Simulation summary

| crystal | theory | remark | Ag interstitial(cy) migration barrier along [001] [eV] | Ag interstitial(cy) migration barrier along [1-40] [eV] |
|---|---|---|---|---|
| Ag diffusion along the Σ17 (410)[001] symmetric tilt grain boundary in fcc Cu | RPBE | the same calculation in r2SCAN missed its lab check; may depend on the cell's width | 0.92 | 1.70 |